Calculated properties

Crystal; Space group; Functional; Remark; Formation energy [eV atom⁻¹]
TaTiC2; Pmmn; DFT-HSE06; -; -0.94
Zr6ZnP2; P-62m; rMS-RPBEl; doubtful: it includes the strain energy of another functional's geometry; -0.77
ZrHf2S2Se4; C2; DFT-HSE06; doubtful: it includes the strain energy of another functional's geometry; -1.60
HfNiSi2; Pmn21; PET-OMat-S (machine-learned potential); -; -0.54
AlB3P2Sb2; Cmm2; DFT (LDA); -; 0.17
Hf3Te2; I4/mmm; DFT (LDA); -; -0.64
BaPb3S4; Cmmm; DFT (LDA); doubtful: it includes the strain energy of another functional's geometry; -1.01
Mg4TaNbN6; C2; DFT (LDA); -; -1.36
Ti2Zn; P-62m; DFT-PBEsol; -; -0.01
Pt5Ge; C2/m; BEEF-vdW; -; -0.14
Sc3Ru2Cd; P4/mmm; PET-OMAD-S (machine-learned potential); -; -0.54
AgHg2GaSe2S2; Fmm2; DFT-r2SCAN; -; -0.41
SnPt2SSe5; P3m1; r2SCAN+rVV10; -; -0.44
Rb2K2OBr2; I4/mmm; MACE-MPA-0 (machine-learned potential); -; -1.57
GaAl4Sb5; I-4m2; DFT-PBEsol; -; -0.11
TiNbMo6; Amm2; PET-OMAD-S (machine-learned potential); -; -0.10
MgAl5; P-62m; PET-OMat-S (machine-learned potential); -; 0.04
MgCd2C3N6; C2/m; DFT (LDA); -; -0.43
RbGaF3; P-1; vdW-DF2; -; -2.79
Sr2HfS4; Pbam; SevenNet-l3i5+D3(BJ) (machine-learned potential); -; -2.05
BeCdSi2Bi4; I-4; DFT-PBEsol; -; 0.31
Ta5Pt2; I4/mmm; DFT (LDA); doubtful: it includes the strain energy of another functional's geometry; -0.34
Ga2Se5; I4/m; DFT-PBEsol; -; -0.39
Rb4SSe; P4/mmm; DFT-PBEsol; -; -1.05
Sc2SbS; P-6m2; optPBE-vdW; -; -1.40
Pb2CdSnTe4; R3m; vdW-DF-C09; doubtful: it includes the strain energy of another functional's geometry; -0.34
Hf3SnS8; P2; PBEsol+D3(BJ)-ATM; -; -1.31
Hf2CTe; R-3m; DFT-HSE06; doubtful: it includes the strain energy of another functional's geometry; -0.89
InGa3Sb2As2; R3m; DFT-r2SCAN; -; -0.31
MgYNO; P4/mmm; DFT-r2SCAN; -; -2.35
YRh2Sn; I4/mmm; DFT-PBEsol; -; -0.80
Ru2RhAl3; P4/mmm; RPA@r2SCAN; doubtful: it includes the strain energy of another functional's geometry; -0.81